Simulation summary

Crystal & Case & Theory & Remark & ΔE_ads for the molecularly adsorbed state (negative = stable) [eV] \\
\hline
clean W(110) & tetrakis(dimethylamido)hafnium adsorbed on a full inhibitor layer of HCOOH (bound by HCOOH → CHO2* + ½ H2; 7.4 per nm²), less one molecule per cell,, lateral cell area: 1.48 nm² & optB88-vdW//r²SCAN+rVV10 & not checked against measurements; a better pose may have been missed & -1.05 \\
bare TiN(100) & RuO4 adsorbed on a full inhibitor layer of CF3COOH (bound by CF3COOH → C2O2F3* + ½ H2; 5.6 per nm²), less one molecule per cell,, 1.78 nm² cell & optB88-vdW//r²SCAN+rVV10 & not checked against measurements & -3.78 \\